Formula; Symmetry; System; Method; Result
(100) InPO₄ surface; #82; 5.2 Å film; PBEsol; E_vac − E_VBM 8.12 eV
(112̄0) Co₆Pd surface; #166; 5.0 Å film; PBEsol; work function 4.52 eV
NbSnPtS₆; #156; Cr substituting for Pt, 1 in 4; rVV10; substitution energy -0.24 eV
RuPtNiAl₃; #99; Zn substituting for Pt, 1 in 4; PET-OMat-S (machine-learned potential); substitution energy 2.00 eV